Simulation summary

compound & space group & system & theory & remark & result & experimental value \\
\hline
trigonal CGeSi$_2$ & P3m1 & neutral vacancy on the C sublattice, 36-atom cell & LDA & - & density of electronic states g(E) within roughly 0.4 eV on either side of the Fermi level 0.191 states/eV per atom & - \\
rhombohedral O$_6$SnTiZn$_2$ & R3 & - & PBEsol & - & average ε$_∞$ 5.567; isotropically averaged refractive index n(λ → ∞) 2.359; birefringence (n$_e$ − n$_o$) -0.060 & - \\
monoclinic Al$_2$AsGaN$_2$ & P2$_1$ & - & MACE-MPA-0 (machine-learned potential) & - & isotropic shear modulus μ (Hill approximation) 54.47 GPa; Young's modulus (Voigt–Reuss–Hill average) 142.6 GPa & - \\
monoclinic B$_2$MgO$_6$Sr$_2$ & C2/m & Ge substituting for B, 16.7% Ge & PBE & - & total spin magnetic moment of the cell 1 μ_B; maximum spin magnetic moment on a single atom 0.283 μ_B & - \\
tetragonal Cr$_2$Hf$_5$N$_8$Ti & I4/mmm & - & PET-OMat-S (machine-learned potential) & - & E$_f$ -1.46 eV atom⁻¹ & - \\
monoclinic NbS$_3$SeW & Cm & - & PET-MAD-S 1.6 (machine-learned potential) & doubtful: it includes the strain energy of another functional's geometry & E$_f$ -1.01 eV atom⁻¹ & - \\
Li2AuGa & F-43m & Cd substituting for Li (next to 4 Ga and 4 Li), 1 in 16 & PBEsol & - & cell parameter a 6.202 angstrom; average distance from the impurity site to the 8 nearest atoms 2.730 angstrom; per-atom volume change ΔV/V$_0$ 1.488 % & - \\
rhombohedral Ag & R$\bar{3}$m & (0001)-oriented surface, 7.3 Å film & r2SCAN & doubtful: the k-mesh, or the interpolation on it, may be too coarse & electron work function 4.58 eV & Ag (phase not stated): work function 4.23 eV (average of widely scattered measurements) \\
orthorhombic S$_3$Sb$_4$Se$_3$ & Pmn2$_1$ & sheet, 1 layer & LDA & - & electron effective mass m* 0.23 m0 & - \\
monoclinic GeO$_3$Pb & Cm & - & HSE03 & - & calculated energy gap 0.47 eV & GeO3Pb (phase not stated): optical gap 3.94 eV (powder, nanostructure, flower-like microstructures of nanorods 100-300 nm wide, optical absorption edge) \\
tetragonal Ga$_6$LaLi & P4/mmm & - & PET-OMat-S (machine-learned potential) & - & V/N 19.7 Å^3/atom & - \\
tetragonal FeMnTe$_2$ & P$\bar{4}$m2 & sheet, 1 layer & rev-vdW-DF2 & - & electron work function 4.59 eV & - \\